Simulation summary

Calculations on Cu₃Ga₃SiSe₈ (space group No. 81) with DFT-r2SCAN yield a shear modulus of 30 GPa and a Young's modulus of 78 GPa.

Calculations on MnZn₂Ga (space group No. 123) with DFT-r2SCAN yield a shear modulus of 56 GPa and a Young's modulus of 138 GPa.

Calculations on Na6OTe2 (space group P-3m1) with r2SCAN+rVV10 yield a shear modulus of 18 GPa and a Young's modulus of 45 GPa.

Calculations on Ho2Ta2C3 (space group C2/m) with DFT-r2SCAN yield a shear modulus of 121 GPa and a Young's modulus of 293 GPa.

With r2SCAN+U, we obtain for KCuPO₄·H₂O (space group No. 14) a shear modulus of 12 GPa and a Young's modulus of 32 GPa.

With r2SCAN+D4, we obtain for pilsenite (Bi4Te3) (space group R-3m) a shear modulus of 20 GPa and a Young's modulus of 51 GPa.

Calculations on Rb2Cu(SO4)2·6H2O (space group P21/c) with r2SCAN+U+rVV10 yield a shear modulus of 10 GPa and a Young's modulus of 28 GPa.

With r2SCAN+rVV10, we obtain for As₂S₅ (space group No. 43) a shear modulus of 7 GPa and a Young's modulus of 17 GPa.

With DFT-r2SCAN, we obtain for trigonal V₆C₅ a shear modulus of 186 GPa and a Young's modulus of 447 GPa.

Calculations on Bi2GeTe4 (space group R-3m) with r2SCAN+rVV10 yield a shear modulus of 22 GPa and a Young's modulus of 54 GPa.

With r2SCAN+rVV10, we obtain for Cs₃ScF₆ (space group No. 14) (spin-paired calculation) a shear modulus of 7.3 GPa and a Young's modulus of 20.5 GPa.

Calculations on Si₂Se (space group No. 63) with r2SCAN+rVV10 yield a shear modulus of 27 GPa and a Young's modulus of 67 GPa.

With DFT-r2SCAN, we obtain for Ti₃CS (space group No. 186) a shear modulus of 81 GPa and a Young's modulus of 208 GPa.

Calculations on LiFeP (space group No. 129) (spin-paired calculation) with DFT-r2SCAN yield a shear modulus of 55.9 GPa and a Young's modulus of 137 GPa.

Calculations on V₄GaC₂ (space group No. 63) with DFT-r2SCAN yield a shear modulus of 118.7 GPa and a Young's modulus of 301 GPa.

With DFT-r2SCAN, we obtain for Gd2Ge2O7 (space group P1) a shear modulus of 48 GPa and a Young's modulus of 126 GPa.

With r2SCAN+rVV10, we obtain for Ba2CaB6O12 (space group R-3) a shear modulus of 27 GPa and a Young's modulus of 70 GPa.

With DFT-r2SCAN, we obtain for SrB₂C₂ (space group No. 140) a shear modulus of 98 GPa and a Young's modulus of 237 GPa.

With DFT-r2SCAN, we obtain for monoclinic Y₂O₃ a shear modulus of 69.5 GPa and a Young's modulus of 181 GPa. In experiments on Y2O3 (Ia-3), the shear modulus is 67 GPa. In experiments on Y2O3 (cubic, Ia-3), the Young's modulus is 173 GPa.

Calculations on LiAlGeS₄ (space group No. 82) with r2SCAN+rVV10 yield a shear modulus of 21 GPa and a Young's modulus of 54 GPa.

Calculations on Zn₃Al₂Te₆ (space group No. 146) with r2SCAN+rVV10 yield a shear modulus of 22 GPa and a Young's modulus of 55 GPa.

With DFT-r2SCAN, we obtain for C15 ScAl₂ a shear modulus of 80 GPa and a Young's modulus of 187 GPa.

With DFT-r2SCAN, we obtain for SrCu₂O₂ (space group No. 141) a shear modulus of 29 GPa and a Young's modulus of 79 GPa.

Calculations on LiLaO₂ (space group No. 14) with DFT-r2SCAN yield a shear modulus of 53 GPa and a Young's modulus of 136 GPa.

Calculations on HfSb2 (space group Immm) (no spin) with r2SCAN+rVV10 yield a shear modulus of 34.6 GPa and a Young's modulus of 91.2 GPa.

Calculations on Bi2CuFeO6 (space group R3) with r2SCAN+U yield a shear modulus of 57 GPa and a Young's modulus of 147 GPa.

With DFT-r2SCAN, we obtain for Na₂MgGeTe₄ (space group No. 82) a shear modulus of 5 GPa and a Young's modulus of 13 GPa.

Calculations on Cu₄Te₃S (space group No. 25) with r2SCAN+rVV10 yield a shear modulus of 14 GPa and a Young's modulus of 37 GPa.

Calculations on Nb₅H₄ (space group No. 87) with DFT-r2SCAN yield a shear modulus of 55 GPa and a Young's modulus of 150 GPa.

With DFT-r2SCAN, we obtain for Dy₂OsGa₃ (space group No. 194) a shear modulus of 69 GPa and a Young's modulus of 173 GPa.

Calculations on LaAgO₂ (space group No. 166) with DFT-r2SCAN yield a shear modulus of 23 GPa and a Young's modulus of 64 GPa.

Calculations on ZrVMo (space group No. 74) with DFT-r2SCAN yield a shear modulus of 45 GPa and a Young's modulus of 123 GPa.